{"formula": "amorphous Al2O3 with 7.2 F per nm²", "case": "surface Al atom (bonded to 2 F and O, and to C of the adsorbate; level with the adsorbate-free surface's top heavy atom) beside reacted InMe3 (split into C2H6In (on F) and CH3 (on Al)), coverage 0.90 per nm²", "xc": "r²SCAN on r²SCAN+rVV10 geometries", "remark": "one small patch, and a learned potential made the glass; the surface is metastable, as it has a lower form; other products may be lower", "initial-state Bader charge of Al (no core hole) [e]": 2.43, "Bader charge on Al in the core-hole state, including the charge of the hole [e]": 2.78}